DFT results

According to r²SCAN, glaserite-type Cs3NaMo2O8(01-11) surface (terminated by half a plane of Cs, with O beneath, from the bulk band edges) has a CBM depth below vacuum of 0.38 eV. At the HSE level, beta-MoSi2(10-10) surface (terminated by half a plane of Mo, with 2 Si beneath, from the bulk band edges) shows a CBM depth below vacuum of 3.24 eV. According to HSE, the (10-14) surface of Ba2SeS (R-3m) (ending in Ba2SeS over Ba2SeS, from the bulk band edges) has a CBM depth below vacuum of 1.97 eV. According to HSE, the (0001) surface of Hf2N2S (P-3m1) (ending in half a plane of S over Hf, from the bulk band edges) has a CBM depth below vacuum of 4.98 eV. At the r²SCAN level, the (100) surface of BaSrCu2O4 (Amm2) (ending in BaCuO2 over SrCuO2, from the bulk band edges) shows a CBM depth below vacuum of 2.42 eV. According to r²SCAN, ScRhZn4(100) surface (F-43m) (terminated by 2 Zn, with Sc beneath, from the bulk band edges) has a CBM depth below vacuum of 3.85 eV. At the r²SCAN level, Cd2Ge2AsP3(100) surface (C2) (terminated by half a plane of AsP, with CdGe beneath, from the bulk band edges) shows a CBM depth below vacuum of 4.38 eV. According to HSE, CdZn4O5(100) surface (I-4m2) (CdZn4O5-terminated, with CdZn4O5 beneath, from the bulk band edges) has a CBM depth below vacuum of 4.84 eV. According to r²SCAN, RuP2O7(011) surface (P-1) (terminated by half a plane of O, with P, half a plane of O and 2 O beneath, from the bulk band edges) has a CBM depth below vacuum of 7.49 eV. According to r²SCAN, CaCu2F8(112) surface (I422) (F-terminated, with 2 F beneath, from the bulk band edges) has a CBM depth below vacuum of 7.74 eV. At the r²SCAN level, Yb2MgS4 thiospinel(100) surface (terminated by half a plane of Mg, with Yb2S4 beneath, from the bulk band edges) shows a CBM depth below vacuum of 5.66 eV. At the HSE level, K9Fe2S7(100) surface (P213) (K-terminated, with KS beneath, from the bulk band edges) shows a CBM depth below vacuum of 0.91 eV. According to r²SCAN, BaCaCr2O8(0001) surface (P-3m1) (terminated by half a plane of Ba, with O beneath, from the bulk band edges) has a CBM depth below vacuum of 2.97 eV. According to r2SCAN+rVV10, the (11-2) surface of PdTe2O5 (C2/c) (ending in O over O and O, from the bulk band edges) has a CBM depth below vacuum of 3.41 eV. At the HSE level, Na2Cr2O7(011) surface (P-1) (O-terminated, with O and 2 O beneath, from the bulk band edges) shows a CBM depth below vacuum of 4.74 eV. According to HSE, the (001) surface of Zn2GeSiP4 (I-4) (ending in half a plane of P over ZnSi, from the bulk band edges) has a CBM depth below vacuum of 4.23 eV. At the HSE level, InGaVF6(0001) surface (P312) (terminated by half a plane of In, with 3 F beneath, from the bulk band edges) shows a CBM depth below vacuum of 1.71 eV. According to HSE, Zr3(AsO4)4(O2)2(010) surface (P-1) (O-terminated, with O and O beneath, from the bulk band edges) has a CBM depth below vacuum of 6.43 eV. At the HSE level, KTb2CuS4(011) surface (Cmcm) (Cu-terminated, with S and S beneath, from the bulk band edges) (remark: 4f levels left out) shows a CBM depth below vacuum of 3.73 eV. According to r²SCAN, LuCuS2(20-21) surface (P3m1) (S-terminated, with Cu beneath, from the bulk band edges) has a CBM depth below vacuum of 3.86 eV. At the HSE level, NdCuW2O8(-111) surface (P-1) (O-terminated, with O and O beneath, from the bulk band edges) (remark: 4f levels left out) shows a CBM depth below vacuum of 3.57 eV. According to HSE, BaAg2Te2(210) surface (Pnma) (terminated by 2 Ag, with Ba beneath, from the bulk band edges) has a CBM depth below vacuum of 2.91 eV. At the HSE level, SrGa2Sb2O7(01-12) surface (R32) (terminated by half a plane of O, with Sb beneath, from the bulk band edges) shows a CBM depth below vacuum of 2.41 eV. According to r²SCAN, SrCuAs(10-11) surface (P63/mmc) (terminated by half a plane of Sr, with Cu beneath, from the bulk band edges) has a CBM depth below vacuum of 2.01 eV.